formula & symmetry & system & theory & remark & result \\
\hline
alpha-quartz SiO2 & P3221, trigonal & B_{Si}–Na_{i} complex, charge +1, C1 symmetry, local vibrational mode: the 3rd highest of 4, in a phonon gap & r²SCAN & its lab check passed, but had no case like this & ω_harm 918 cm^-1; harmonic vibrational frequency with the defect's ¹¹B replaced by ¹⁰B 922 cm^-1 \\
Si & - & Se_{Si}–F_{i} complex, charge +1, C1 symmetry, local vibrational mode: the only one, mainly a stretch of Si-F & PBEsol at r²SCAN's lattice & - & ω_harm (64-site cell, 1 k-point) 777 cm^-1 \\
beta-Si3N4 & P63/m & Ti on Si's site next to interstitial H, charge -2, Cs symmetry, local vibrational mode: the 6th highest of 7, mostly of atoms other than the defect's H, in a phonon gap & r²SCAN & its lab check passed, but had no case like this & ω_harm 794 cm^-1; harmonic vibrational frequency with one ¹⁴N atom 2.12 Å from the defect's H replaced by ¹⁵N 788 cm^-1 \\
hydroxylated (-111)-oriented monoclinic HfO2 surface with 2.3 × 10¹⁴ terminal and 2.3 × 10¹⁴ bridging OH per cm² & - & band of the bend of OH bonded to two Hf (the higher in wavenumber of 2 such; 2 modes per cell) at the reacting site before the step O-H* + HfBr4 → O-HfBr3* + HBr, A_cell = 1.3 nm² & GGA-PBEsol & such values missed their lab check in r2SCAN+rVV10 & ω_harm (intensity-weighted mean) 1139 cm^-1 \\